Relaxed structures from a DFT study of Ni substituting for Al at the (112)[1-10] symmetric tilt grain boundary in θ-CuAl2

They can include metastable forms and reference structures, such as a clean host or a free molecule. Learned potentials proposed many of the starting structures, and made any amorphous part.

A periodic cell (91 Al, 46 Cu and 1 Ni atoms), relaxed in r2SCAN with the first 26 atoms held:
138
Lattice="8.4873 4.8752 0 0 9.7504 0 0 0 24.1337" pbc="T T T"
Cu 2.206 10.492 0.028
Al 5.259 6.214 0.235
Cu 5.397 8.657 0.212
Al 5.373 11.349 0.301
Al 1.018 3.475 0.866
Al 1.043 8.431 1.056
Cu 7.33 7.245 1.544
Cu 3.241 7.186 1.645
Cu 7.439 12.091 1.563
Cu 3.236 2.311 1.651
Al 3.938 4.649 1.85
Al 6.684 4.675 1.794
Al 3.839 9.618 1.832
Al 6.823 9.653 1.849
Cu 1.075 7.252 22.241
Cu 5.279 7.357 22.188
Al 4.603 9.841 22.171
Cu 5.276 12.266 22.185
Cu 1.073 2.346 22.286
Al 7.438 8.477 22.813
Al 7.352 13.242 23.09
Al 3.236 3.047 23.456
Al 3.141 7.976 23.458
Al 8.261 5.855 23.911
Al 8.46 10.733 23.936
Cu 2.489 5.522 24.067
Al 1.085 1.115 2.411
Al 1.129 5.883 2.398
Al 5.322 7.286 3.094
Al 5.347 12.118 3.079
Cu 7.451 6.033 3.744
Al 2.421 3.526 3.829
Cu 3.227 5.994 3.822
Al 2.441 8.396 3.83
Al 8.248 8.419 3.793
Cu 3.222 10.887 3.833
Cu 7.491 10.916 3.809
Al 8.255 13.318 3.774
Al 5.349 4.725 4.464
Al 5.357 9.603 4.476
Al 1.096 1.214 5.224
Al 1.117 6.08 5.231
Cu 7.47 4.83 5.843
Al 4.005 2.362 5.901
Cu 3.224 4.782 5.915
Al 3.992 7.232 5.901
Al 6.712 7.264 5.873
Cu 3.24 9.676 5.899
Cu 7.478 9.694 5.888
Al 6.711 12.152 5.881
Al 1.106 8.434 6.535
Al 1.101 3.542 6.571
Al 5.351 4.878 7.295
Al 5.366 9.755 7.324
Al 8.248 6.107 7.92
Al 8.277 11.007 7.915
Cu 3.224 3.579 8.013
Al 2.462 6.033 7.985
Cu 3.227 8.461 7.982
Cu 7.489 8.482 7.984
Al 2.479 10.923 7.96
Cu 7.495 13.394 7.964
Al 5.35 7.213 8.636
Al 5.378 12.106 8.646
Al 1.103 3.325 9.407
Al 1.131 8.863 9.351
Al 6.704 4.958 9.869
Al 6.837 9.864 9.892
Al 3.974 9.644 10.029
Cu 3.238 2.258 10.116
Al 3.861 4.704 10.108
Cu 3.192 7.254 10.106
Cu 7.441 12.297 10.25
Cu 7.345 7.34 10.251
Al 1.036 6.064 10.484
Ni 1.065 1.555 11.441
Al 5.254 6.608 11.408
Al 5.246 11.546 11.413
Al 0.167 3.863 11.85
Al 0.287 8.928 11.813
Cu 6.093 9.062 12.036
Cu 6.304 4.087 12.105
Cu 2.949 5.871 12.159
Al 3.21 8.337 12.332
Al 2.996 3.136 12.356
Al 7.541 11.22 12.798
Al 7.505 6.277 12.873
Cu 1.147 7.437 13.621
Cu 5.293 7.439 13.725
Cu 5.234 12.322 13.72
Cu 1.012 2.6 13.768
Al 4.604 5.016 13.819
Al 1.816 10.049 13.756
Al 4.558 9.971 13.88
Al 1.687 5.023 13.967
Al 7.358 8.803 14.436
Al 7.397 13.592 14.422
Al 3.168 7.375 15.148
Al 3.151 2.538 15.17
Al 0.218 1.317 15.838
Al 0.219 6.255 15.846
Cu 1.036 8.644 15.776
Cu 0.98 3.738 15.894
Cu 5.263 3.77 15.874
Al 6.022 6.228 15.871
Cu 5.261 8.644 15.879
Al 6.041 11.117 15.879
Al 3.136 5.054 16.532
Al 3.138 9.916 16.513
Al 7.358 8.556 17.293
Al 7.388 13.435 17.252
Al 1.78 2.486 17.941
Cu 1.009 4.943 17.936
Al 1.773 7.374 17.916
Cu 1.014 9.802 17.901
Cu 5.252 4.948 17.964
Al 4.488 7.392 17.958
Cu 5.257 9.841 17.972
Al 4.49 12.268 17.955
Al 7.381 6.196 18.579
Al 7.382 11.09 18.59
Al 3.129 9.736 19.346
Al 3.133 4.861 19.367
Cu 1.002 1.24 20.009
Al 0.201 3.623 19.992
Al 6.038 3.687 20.046
Cu 1.004 6.126 20.014
Cu 5.258 6.155 20.048
Al 0.217 8.509 19.986
Al 6.027 8.573 20.061
Cu 5.259 11.019 20.07
Al 3.126 2.506 20.688
Al 3.132 7.4 20.681
Al 7.383 5.942 21.374
Al 7.397 10.928 21.399
Al 1.723 4.752 21.91
Al 1.756 9.658 21.918
Al 4.545 4.928 22.076

A periodic cell (91 Al, 46 Cu and 1 Ni atoms), relaxed in r2SCAN with the first 26 atoms held:
138
Lattice="8.4873 4.8752 0 0 9.7504 0 0 0 24.1337" pbc="T T T"
Cu 2.206 10.492 0.028
Al 5.259 6.214 0.235
Cu 5.397 8.657 0.212
Al 5.373 11.349 0.301
Al 1.018 3.475 0.866
Al 1.043 8.431 1.056
Cu 7.33 7.245 1.544
Cu 3.241 7.186 1.645
Cu 7.439 12.091 1.563
Cu 3.236 2.311 1.651
Al 3.938 4.649 1.85
Al 6.684 4.675 1.794
Al 3.839 9.618 1.832
Al 6.823 9.653 1.849
Cu 1.075 7.252 22.241
Cu 5.279 7.357 22.188
Al 4.603 9.841 22.171
Cu 5.276 12.266 22.185
Cu 1.073 2.346 22.286
Al 7.438 8.477 22.813
Al 7.352 13.242 23.09
Al 3.236 3.047 23.456
Al 3.141 7.976 23.458
Al 8.261 5.855 23.911
Al 8.46 10.733 23.936
Cu 2.489 5.522 24.067
Al 1.087 1.114 2.416
Al 1.13 5.886 2.402
Al 5.324 7.297 3.095
Al 5.346 12.132 3.082
Al 2.428 3.538 3.837
Cu 3.232 6.008 3.821
Cu 7.453 6.043 3.754
Al 2.444 8.411 3.838
Al 8.255 8.434 3.793
Cu 3.228 10.898 3.84
Cu 7.491 10.935 3.807
Al 8.257 13.335 3.783
Al 5.358 4.735 4.476
Al 5.358 9.617 4.478
Al 1.103 1.233 5.234
Al 1.124 6.114 5.243
Al 4.008 2.384 5.917
Cu 3.241 4.814 5.917
Cu 7.487 4.852 5.869
Al 4.002 7.258 5.907
Al 6.724 7.295 5.882
Cu 3.232 9.702 5.914
Cu 7.486 9.739 5.883
Al 6.729 12.18 5.905
Al 1.124 3.578 6.552
Al 1.104 8.463 6.585
Al 5.381 4.918 7.312
Al 5.361 9.798 7.312
Al 8.266 6.154 7.946
Cu 3.264 3.637 8.027
Al 2.482 6.065 8.007
Cu 3.222 8.487 7.991
Cu 7.518 8.55 7.958
Al 2.452 10.958 8.006
Al 8.299 11.052 7.972
Cu 7.492 13.444 8.012
Al 5.406 7.257 8.599
Al 5.395 12.15 8.651
Al 1.138 3.798 9.374
Al 1.134 8.667 9.453
Al 6.78 9.886 9.871
Al 4.01 9.688 9.972
Cu 3.213 2.374 10.122
Al 4.058 4.763 10.134
Al 7.094 5.001 10.108
Cu 3.291 7.213 10.082
Cu 7.472 7.447 10.181
Cu 7.447 12.25 10.25
Al 1.157 1.343 11.036
Al 1.11 6.31 10.995
Al 5.386 6.759 11.341
Al 5.211 11.546 11.399
Ni 0.35 8.937 11.788
Al 0.1 3.944 11.873
Cu 6.351 3.952 12.128
Al 2.862 8.485 12.117
Cu 6.098 9.153 12.078
Al 3.11 3.288 12.37
Cu 3.216 6.054 12.352
Al 7.459 11.24 12.82
Al 7.523 6.124 12.924
Cu 1.101 7.338 13.593
Cu 1.031 2.579 13.652
Cu 5.252 7.414 13.668
Cu 5.214 12.248 13.736
Al 4.766 4.97 13.835
Al 1.584 9.93 13.771
Al 4.39 9.903 13.844
Al 1.732 4.992 13.931
Al 7.336 8.732 14.415
Al 7.425 13.514 14.42
Al 3.123 2.476 15.139
Al 3.146 7.328 15.066
Al 0.225 1.306 15.834
Al 0.198 6.194 15.822
Cu 1.02 8.573 15.796
Cu 5.225 8.597 15.839
Cu 0.983 3.711 15.856
Cu 5.262 3.722 15.886
Al 6.04 6.208 15.881
Al 6.002 11.052 15.857
Al 3.136 5.024 16.523
Al 3.114 9.871 16.498
Al 7.346 8.53 17.262
Al 7.383 13.392 17.258
Al 1.778 2.461 17.92
Cu 1 4.906 17.921
Al 1.763 7.337 17.907
Al 4.481 7.36 17.948
Cu 1.004 9.774 17.902
Cu 5.254 4.922 17.963
Cu 5.238 9.8 17.955
Al 4.484 12.236 17.957
Al 7.378 6.181 18.572
Al 7.367 11.045 18.581
Al 3.122 9.72 19.34
Al 3.129 4.848 19.358
Cu 1.001 1.226 20.004
Al 0.199 3.605 19.987
Al 6.035 3.67 20.044
Cu 0.995 6.106 20.003
Cu 5.257 6.14 20.046
Al 0.214 8.492 19.987
Al 6.022 8.556 20.052
Cu 5.253 11 20.063
Al 3.126 2.497 20.682
Al 3.128 7.382 20.677
Al 7.383 5.944 21.371
Al 7.391 10.929 21.394
Al 1.723 4.748 21.906
Al 1.753 9.655 21.918
Al 4.545 4.926 22.076

A periodic cell (91 Al, 46 Cu and 1 Ni atoms), relaxed in r2SCAN with the first 26 atoms held:
138
Lattice="8.4873 4.8752 0 0 9.7504 0 0 0 24.1337" pbc="T T T"
Cu 2.206 10.492 0.028
Al 5.259 6.214 0.235
Cu 5.397 8.657 0.212
Al 5.373 11.349 0.301
Al 1.018 3.475 0.866
Al 1.043 8.431 1.056
Cu 7.33 7.245 1.544
Cu 3.241 7.186 1.645
Cu 7.439 12.091 1.563
Cu 3.236 2.311 1.651
Al 3.938 4.649 1.85
Al 6.684 4.675 1.794
Al 3.839 9.618 1.832
Al 6.823 9.653 1.849
Cu 1.075 7.252 22.241
Cu 5.279 7.357 22.188
Al 4.603 9.841 22.171
Cu 5.276 12.266 22.185
Cu 1.073 2.346 22.286
Al 7.438 8.477 22.813
Al 7.352 13.242 23.09
Al 3.236 3.047 23.456
Al 3.141 7.976 23.458
Al 8.261 5.855 23.911
Al 8.46 10.733 23.936
Cu 2.489 5.522 24.067
Al 1.092 1.111 2.415
Al 1.138 5.885 2.397
Al 5.323 7.298 3.096
Al 5.347 12.131 3.081
Cu 7.453 6.043 3.748
Al 2.432 3.539 3.837
Cu 3.235 6.011 3.819
Al 2.451 8.413 3.847
Al 8.258 8.43 3.788
Cu 3.231 10.893 3.85
Cu 7.502 10.936 3.797
Al 8.264 13.336 3.773
Al 5.354 4.738 4.469
Al 5.361 9.618 4.474
Al 1.108 1.228 5.228
Al 1.129 6.12 5.244
Al 3.998 2.393 5.91
Cu 3.238 4.834 5.92
Cu 7.488 4.852 5.854
Al 3.991 7.268 5.928
Al 6.715 7.291 5.872
Cu 3.239 9.699 5.943
Cu 7.494 9.728 5.866
Al 6.72 12.169 5.88
Al 1.119 3.577 6.541
Al 1.132 8.466 6.58
Al 5.374 4.922 7.296
Al 5.374 9.804 7.279
Al 8.303 6.16 7.924
Cu 3.236 3.624 8.004
Al 2.452 6.107 8
Cu 7.494 8.536 7.958
Al 8.264 11.023 7.962
Cu 7.503 13.424 7.959
Cu 3.272 8.56 8.086
Al 2.493 10.959 8.054
Al 5.361 7.264 8.616
Al 5.361 12.142 8.613
Al 1.119 3.817 9.347
Al 1.111 8.673 9.382
Al 6.634 9.858 9.824
Al 6.808 5.054 9.873
Al 4.025 4.886 9.99
Cu 3.221 2.437 10.132
Cu 3.188 7.24 10.114
Cu 7.464 7.43 10.198
Cu 7.393 12.266 10.166
Al 3.65 9.577 10.65
Al 1.133 1.325 11.027
Al 1.089 6.274 10.99
Al 5.279 6.853 11.361
Al 5.296 11.553 11.389
Al 0.159 3.941 11.841
Al 0.01 8.745 11.864
Cu 6.008 4.241 11.982
Cu 6.226 9.057 12.062
Al 3.191 3.707 12.24
Cu 3.117 6.481 12.5
Ni 3.147 11.152 12.46
Al 7.439 6.24 12.96
Al 7.391 11.084 13.096
Cu 1.099 2.529 13.578
Cu 0.986 7.387 13.629
Cu 5.303 7.421 13.728
Al 1.737 9.771 13.695
Cu 5.214 12.344 13.687
Al 4.549 9.816 13.761
Al 1.684 5.054 13.911
Al 4.605 5.099 13.957
Al 7.384 8.647 14.459
Al 7.338 13.583 14.451
Al 3.137 2.434 15.022
Al 3.129 7.375 15.033
Al 0.298 1.287 15.763
Cu 1.024 3.694 15.823
Cu 1.015 8.592 15.802
Al 5.969 11.077 15.837
Cu 5.236 3.735 15.885
Al 0.175 6.196 15.85
Al 6.098 6.232 15.91
Cu 5.224 8.624 15.869
Al 3.127 5.05 16.505
Al 3.122 9.907 16.513
Al 7.371 8.538 17.264
Al 7.368 13.409 17.269
Al 1.776 2.46 17.914
Cu 1.009 4.909 17.904
Al 1.766 7.348 17.908
Cu 1.001 9.78 17.902
Cu 5.246 4.94 17.96
Al 4.482 7.377 17.956
Cu 5.249 9.814 17.965
Al 4.481 12.25 17.961
Al 7.381 6.189 18.573
Al 7.374 11.057 18.58
Al 3.122 9.724 19.34
Al 3.13 4.851 19.357
Cu 1.002 1.229 20.006
Al 0.203 3.609 19.976
Al 6.035 3.676 20.041
Cu 1 6.104 20.001
Al 0.215 8.491 19.988
Cu 5.259 6.144 20.051
Al 6.024 8.56 20.057
Cu 5.252 11.005 20.065
Al 3.123 2.499 20.684
Al 3.128 7.383 20.679
Al 7.383 5.942 21.372
Al 7.395 10.93 21.393
Al 1.724 4.747 21.906
Al 1.752 9.656 21.919
Al 4.548 4.925 22.078

A periodic cell (92 Al and 46 Cu atoms), relaxed in r2SCAN with the first 26 atoms held:
138
Lattice="8.4873 4.8752 0 0 9.7504 0 0 0 24.1337" pbc="T T T"
Cu 2.206 10.492 0.028
Al 5.259 6.214 0.235
Cu 5.397 8.657 0.212
Al 5.373 11.349 0.301
Al 1.018 3.475 0.866
Al 1.043 8.431 1.056
Cu 7.33 7.245 1.544
Cu 3.241 7.186 1.645
Cu 7.439 12.091 1.563
Cu 3.236 2.311 1.651
Al 3.938 4.649 1.85
Al 6.684 4.675 1.794
Al 3.839 9.618 1.832
Al 6.823 9.653 1.849
Cu 1.075 7.252 22.241
Cu 5.279 7.357 22.188
Al 4.603 9.841 22.171
Cu 5.276 12.266 22.185
Cu 1.073 2.346 22.286
Al 7.438 8.477 22.813
Al 7.352 13.242 23.09
Al 3.236 3.047 23.456
Al 3.141 7.976 23.458
Al 8.261 5.855 23.911
Al 8.46 10.733 23.936
Cu 2.489 5.522 24.067
Al 1.082 1.107 2.405
Al 1.126 5.88 2.388
Al 5.322 7.303 3.08
Al 5.346 12.135 3.072
Cu 7.446 6.047 3.744
Al 2.414 3.545 3.812
Cu 3.225 6.016 3.799
Al 2.438 8.419 3.817
Al 8.247 8.434 3.78
Cu 3.218 10.909 3.825
Cu 7.488 10.937 3.792
Al 8.255 13.337 3.763
Al 5.343 4.745 4.452
Al 5.352 9.623 4.458
Al 1.092 1.241 5.211
Al 1.11 6.102 5.212
Cu 7.469 4.856 5.843
Al 4.003 2.401 5.879
Cu 3.218 4.83 5.88
Al 3.997 7.269 5.877
Al 6.7 7.293 5.854
Cu 3.236 9.716 5.884
Cu 7.473 9.724 5.861
Al 6.704 12.17 5.858
Al 1.107 3.567 6.519
Al 1.102 8.465 6.463
Al 5.348 4.929 7.28
Al 5.362 9.796 7.296
Al 8.195 6.114 7.947
Cu 7.487 8.514 7.943
Al 8.278 11.019 7.906
Cu 7.441 13.436 7.946
Cu 3.24 3.63 7.959
Al 2.464 6.098 7.958
Cu 3.24 8.524 7.956
Al 2.478 10.971 7.98
Al 5.353 7.261 8.569
Al 5.371 12.145 8.6
Al 1.086 8.555 9.168
Al 1.13 3.77 9.291
Al 6.827 9.863 9.86
Al 4.004 4.931 9.951
Cu 3.282 2.454 10.144
Al 6.749 4.885 10.142
Cu 3.164 7.325 10.106
Al 4.067 9.682 10.062
Cu 7.546 12.238 10.086
Cu 7.424 7.356 10.182
Al 1.038 1.214 10.434
Al 1.109 6.103 10.802
Al 5.249 6.937 11.303
Al 5.503 11.749 11.335
Al 1.763 8.657 11.698
Al 0.163 3.829 11.84
Cu 6.218 9.094 12.058
Al 3.106 3.801 12.256
Al 3.05 11.002 12.288
Cu 7.324 13.376 12.307
Cu 3.151 6.336 12.512
Al 7.601 6.16 12.737
Al 7.418 10.993 13.246
Al 5.179 4.953 13.486
Cu 1.172 2.486 13.641
Cu 5.327 7.355 13.68
Cu 0.971 7.459 13.652
Cu 5.179 12.261 13.675
Al 1.559 5.076 13.917
Al 4.649 9.749 13.883
Al 1.798 9.808 14.121
Al 7.406 8.502 14.467
Al 7.433 13.595 14.681
Al 3.16 7.292 15.039
Al 3.159 2.421 15.232
Cu 5.225 3.744 15.832
Al 0.218 1.302 15.929
Cu 1.03 3.69 15.856
Al 6.023 6.15 15.868
Al 0.163 6.17 15.937
Cu 5.272 8.528 15.897
Al 5.981 11.053 15.866
Cu 1.03 8.5 15.953
Al 3.127 5.027 16.532
Al 3.154 9.813 16.577
Al 7.383 8.509 17.297
Al 7.353 13.377 17.381
Al 1.792 2.452 17.96
Cu 1.012 4.884 17.95
Cu 5.247 4.907 17.968
Al 1.802 7.314 17.993
Al 4.5 7.341 17.972
Cu 1.022 9.762 17.976
Cu 5.259 9.784 17.97
Al 4.498 12.235 17.956
Al 7.383 6.168 18.603
Al 7.377 11.02 18.616
Al 3.138 4.845 19.371
Al 3.141 9.708 19.389
Cu 1.013 1.226 20.039
Al 0.205 3.594 20.002
Cu 0.996 6.09 20.033
Al 0.216 8.479 20.036
Al 6.034 3.666 20.054
Cu 5.268 6.132 20.057
Al 6.029 8.55 20.069
Cu 5.253 10.996 20.066
Al 3.133 2.494 20.701
Al 3.134 7.366 20.696
Al 7.383 5.94 21.386
Al 7.385 10.928 21.408
Al 1.723 4.74 21.921
Al 1.754 9.652 21.938
Al 4.542 4.924 22.08

A periodic cell (91 Al, 46 Cu and 1 Ni atoms), relaxed in r2SCAN with the first 26 atoms held:
138
Lattice="8.4873 4.8752 0 0 9.7504 0 0 0 24.1337" pbc="T T T"
Cu 2.206 10.492 0.028
Al 5.259 6.214 0.235
Cu 5.397 8.657 0.212
Al 5.373 11.349 0.301
Al 1.018 3.475 0.866
Al 1.043 8.431 1.056
Cu 7.33 7.245 1.544
Cu 3.241 7.186 1.645
Cu 7.439 12.091 1.563
Cu 3.236 2.311 1.651
Al 3.938 4.649 1.85
Al 6.684 4.675 1.794
Al 3.839 9.618 1.832
Al 6.823 9.653 1.849
Cu 1.075 7.252 22.241
Cu 5.279 7.357 22.188
Al 4.603 9.841 22.171
Cu 5.276 12.266 22.185
Cu 1.073 2.346 22.286
Al 7.438 8.477 22.813
Al 7.352 13.242 23.09
Al 3.236 3.047 23.456
Al 3.141 7.976 23.458
Al 8.261 5.855 23.911
Al 8.46 10.733 23.936
Cu 2.489 5.522 24.067
Al 1.093 1.11 2.411
Al 1.134 5.884 2.398
Al 5.325 7.295 3.1
Al 5.348 12.126 3.082
Cu 7.458 6.04 3.744
Al 2.429 3.536 3.835
Cu 3.235 6.008 3.816
Al 2.449 8.414 3.843
Al 8.256 8.428 3.789
Cu 3.229 10.897 3.843
Cu 7.497 10.927 3.805
Al 8.263 13.326 3.769
Al 5.356 4.735 4.464
Al 5.361 9.613 4.484
Al 1.105 1.228 5.227
Al 1.125 6.101 5.235
Cu 7.492 4.837 5.838
Al 4.012 2.393 5.918
Cu 3.234 4.822 5.909
Al 4.002 7.265 5.908
Al 6.72 7.274 5.868
Cu 3.248 9.713 5.927
Cu 7.487 9.713 5.881
Al 6.718 12.155 5.885
Al 1.111 3.573 6.569
Al 1.141 8.457 6.556
Al 5.373 4.881 7.283
Al 5.371 9.835 7.334
Al 8.291 6.102 7.93
Cu 7.525 13.399 7.931
Cu 3.227 3.635 7.997
Al 2.466 6.097 7.998
Cu 3.262 8.534 8.024
Cu 7.481 8.518 7.971
Al 2.496 10.974 8.033
Al 8.274 10.985 7.961
Al 5.37 7.246 8.577
Al 5.384 12.206 8.754
Al 1.113 3.754 9.401
Al 1.141 8.687 9.385
Al 6.673 4.953 9.867
Al 6.69 9.863 9.906
Cu 3.256 2.48 10.148
Al 3.943 4.914 10.059
Cu 3.228 7.299 10.108
Cu 7.533 7.263 10.091
Al 3.994 9.85 10.13
Cu 7.547 12.222 10.099
Al 1.133 6.138 10.869
Al 1.193 1.312 10.998
Cu 5.527 3.299 11.336
Al 5.4 7.072 11.305
Al 8.332 13.717 11.843
Al 8.263 8.751 11.867
Cu 5.686 9.501 12.127
Al 3.08 8.508 12.242
Al 3.125 3.554 12.322
Cu 3.218 6.101 12.411
Ni 3.243 10.926 12.358
Al 7.336 11.28 12.574
Al 7.456 6.249 13.1
Al 5.104 4.93 13.499
Cu 1.027 7.449 13.522
Cu 1.06 2.598 13.566
Cu 5.211 12.17 13.624
Al 1.434 5.058 13.724
Cu 5.221 7.458 13.68
Al 1.549 9.943 13.801
Al 4.362 9.896 14.163
Al 7.272 8.856 14.463
Al 7.37 13.432 14.466
Al 3.115 2.464 15.083
Al 3.092 7.323 15.053
Al 0.2 1.347 15.844
Cu 1.005 3.742 15.793
Cu 5.205 3.744 15.774
Al 0.225 6.212 15.843
Al 6.009 6.179 15.829
Cu 0.994 8.597 15.805
Cu 5.239 8.553 15.931
Al 6.041 11.098 15.919
Al 3.121 5.036 16.479
Al 3.093 9.895 16.571
Al 7.378 8.535 17.28
Al 7.352 13.417 17.263
Al 1.761 2.483 17.913
Cu 1.009 4.919 17.905
Cu 5.243 4.918 17.922
Al 1.763 7.358 17.91
Cu 0.989 9.79 17.912
Al 4.479 12.252 17.945
Al 4.471 7.356 17.981
Cu 5.238 9.814 17.985
Al 7.366 6.189 18.577
Al 7.371 11.063 18.584
Al 3.129 4.853 19.335
Al 3.119 9.724 19.368
Cu 1.003 1.237 20.011
Al 0.199 3.616 19.975
Al 6.031 3.674 20.026
Cu 0.999 6.109 20.003
Cu 5.257 6.134 20.04
Al 0.214 8.496 19.991
Al 6.019 8.558 20.061
Cu 5.249 11.011 20.073
Al 3.125 2.505 20.687
Al 3.131 7.379 20.683
Al 7.379 5.939 21.371
Al 7.394 10.934 21.392
Al 1.72 4.749 21.905
Al 1.747 9.655 21.924
Al 4.551 4.925 22.073

A periodic cell (91 Al, 46 Cu and 1 Ni atoms), relaxed in r2SCAN with the first 26 atoms held:
138
Lattice="8.4873 4.8752 0 0 9.7504 0 0 0 24.1337" pbc="T T T"
Cu 2.206 10.492 0.028
Al 5.259 6.214 0.235
Cu 5.397 8.657 0.212
Al 5.373 11.349 0.301
Al 1.018 3.475 0.866
Al 1.043 8.431 1.056
Cu 7.33 7.245 1.544
Cu 3.241 7.186 1.645
Cu 7.439 12.091 1.563
Cu 3.236 2.311 1.651
Al 3.938 4.649 1.85
Al 6.684 4.675 1.794
Al 3.839 9.618 1.832
Al 6.823 9.653 1.849
Cu 1.075 7.252 22.241
Cu 5.279 7.357 22.188
Al 4.603 9.841 22.171
Cu 5.276 12.266 22.185
Cu 1.073 2.346 22.286
Al 7.438 8.477 22.813
Al 7.352 13.242 23.09
Al 3.236 3.047 23.456
Al 3.141 7.976 23.458
Al 8.261 5.855 23.911
Al 8.46 10.733 23.936
Cu 2.489 5.522 24.067
Al 1.086 1.113 2.413
Al 1.128 5.885 2.4
Al 5.324 7.29 3.097
Al 5.348 12.13 3.08
Al 2.419 3.537 3.827
Cu 3.228 6.007 3.815
Cu 7.451 6.037 3.751
Al 2.441 8.409 3.829
Al 8.247 8.425 3.793
Cu 3.226 10.896 3.838
Cu 7.493 10.926 3.805
Al 8.254 13.328 3.777
Al 5.35 4.737 4.468
Al 5.36 9.609 4.472
Al 1.099 1.223 5.225
Al 1.114 6.101 5.242
Al 3.991 2.389 5.899
Cu 3.224 4.824 5.906
Cu 7.478 4.843 5.859
Al 3.99 7.259 5.905
Al 6.714 7.273 5.883
Cu 3.235 9.69 5.903
Cu 7.479 9.71 5.885
Al 6.709 12.155 5.879
Al 1.11 3.567 6.547
Al 1.111 8.456 6.556
Al 5.347 4.93 7.292
Al 5.357 9.774 7.294
Al 8.308 6.127 7.943
Cu 3.224 3.625 7.992
Al 2.428 6.102 7.97
Cu 3.229 8.513 8.006
Cu 7.49 8.49 7.978
Al 2.487 10.956 7.992
Al 8.258 11.003 7.976
Cu 7.477 13.4 7.957
Al 5.329 12.124 8.609
Al 5.329 7.275 8.668
Al 1.111 3.729 9.366
Al 1.05 8.638 9.379
Al 6.678 5.015 9.81
Al 6.699 9.783 9.851
Cu 3.243 2.409 10.131
Al 3.767 4.869 10.074
Cu 3.166 7.227 10.12
Al 3.623 9.653 10.226
Cu 7.31 12.214 10.157
Cu 7.466 7.343 10.271
Al 1.032 6.357 11.13
Al 1.187 1.294 11.168
Al 5.262 6.705 11.4
Al 5.257 11.284 11.444
Cu 5.503 3.967 11.614
Ni 1.878 8.747 11.634
Al 0.173 3.929 11.886
Al 8.059 13.621 12.02
Cu 6.224 8.992 12.108
Al 3.126 3.163 12.411
Cu 3.105 6.758 12.585
Al 7.428 6.264 13.091
Al 7.375 11.03 13.22
Cu 1.077 2.545 13.679
Cu 0.95 7.419 13.652
Cu 5.289 7.393 13.748
Al 4.463 9.812 13.743
Cu 5.231 12.305 13.699
Al 4.566 5.041 13.785
Al 1.769 9.875 13.758
Al 1.766 5.05 13.864
Al 7.369 8.648 14.508
Al 7.347 13.595 14.57
Al 3.119 7.38 15.102
Al 3.14 2.46 15.16
Al 0.279 1.306 15.822
Cu 1.018 3.735 15.85
Al 0.208 6.198 15.849
Cu 1.008 8.597 15.837
Al 5.968 11.065 15.831
Cu 5.228 3.756 15.856
Al 6.056 6.199 15.873
Cu 5.234 8.605 15.873
Al 3.128 5.045 16.523
Al 3.117 9.869 16.499
Al 7.367 8.537 17.289
Al 7.366 13.404 17.315
Al 1.779 2.477 17.929
Cu 1 4.921 17.928
Al 1.764 7.354 17.925
Cu 1.007 9.792 17.924
Al 4.482 12.254 17.947
Cu 5.25 4.936 17.958
Al 4.474 7.369 17.954
Cu 5.239 9.815 17.955
Al 7.378 6.193 18.583
Al 7.369 11.055 18.591
Al 3.123 9.725 19.349
Al 3.131 4.853 19.359
Cu 1.003 1.238 20.015
Al 0.197 3.615 19.989
Al 6.032 3.676 20.041
Cu 0.999 6.113 20.013
Cu 5.257 6.147 20.047
Al 0.213 8.498 20.005
Al 6.019 8.563 20.057
Cu 5.248 11.006 20.059
Al 3.126 2.505 20.689
Al 3.131 7.385 20.684
Al 7.38 5.944 21.376
Al 7.388 10.928 21.396
Al 1.723 4.749 21.909
Al 1.759 9.658 21.92
Al 4.545 4.927 22.077
